Computed values

potassium mercury palladium fluoride (KHgPd2F8) (P-1) | r2SCAN meta-GGA | ⟨q_Bader⟩(K): 0.91 e | ⟨q_Bader⟩(Hg): 1.38 e | ⟨q_Bader⟩(Pd): 1.39 e | ⟨q_Bader⟩(F): -0.63 e
thallium silver cerium chloride (Tl2AgCeCl6) (P21/c) | r2SCAN+U | ⟨q_Bader⟩(Tl): 0.78 e | ⟨q_Bader⟩(Ag): 0.66 e | ⟨q_Bader⟩(Ce): 2.08 e | ⟨q_Bader⟩(Cl): -0.71 e
CaTi8S16 (P-3m1) | r2SCAN+rVV10 | ⟨q_Bader⟩(Ca): 1.54 e | ⟨q_Bader⟩(Ti): 1.83 e | ⟨q_Bader⟩(S): -1.01 e
strontium gallium niobium oxide (Sr2GaNbO6) (I4/m) | r2SCAN meta-GGA | ⟨q_Bader⟩(Sr): 1.63 e | ⟨q_Bader⟩(Ga): 2.03 e | ⟨q_Bader⟩(Nb): 2.84 e | ⟨q_Bader⟩(O): -1.36 e
calcium tin boride (CaSnB) (P-6m2) | r2SCAN meta-GGA | ⟨q_Bader⟩(Ca): 1.34 e | ⟨q_Bader⟩(Sn): -0.30 e | ⟨q_Bader⟩(B): -1.04 e
Zr3SnCN (P-3m1) | r2SCAN meta-GGA | ⟨q_Bader⟩(Zr): 1.69 e | ⟨q_Bader⟩(Sn): -0.99 e | ⟨q_Bader⟩(C): -2.11 e | ⟨q_Bader⟩(N): -1.96 e
YAuGeTe3 (P21/m) | r2SCAN+rVV10 | ⟨q_Bader⟩(Y): 1.82 e | ⟨q_Bader⟩(Au): -0.39 e | ⟨q_Bader⟩(Ge): 0.47 e | ⟨q_Bader⟩(Te): -0.63 e
Hg2Ru2O7 (Fd-3m) | r2SCAN meta-GGA | ⟨q_Bader⟩(Hg): 1.15 e | ⟨q_Bader⟩(Ru): 2.17 e | ⟨q_Bader⟩(O): -0.95 e